Compound, Symmetry, Method, net magnetization [μB/atom]
rhombohedral BaInCl, "R-3m, no. 166", r2SCAN+rVV10, 0.00
monoclinic Na15AuMo8O32, "C2/m, no. 12", r²SCAN, 0.00